{"compound": "V₃InHg₂Ag₂O₁₂", "space_group": "Cc", "system": "(110) facet", "method": "r²SCAN", "remark": "may be polar", "E_surf [J m⁻²]": 0.59}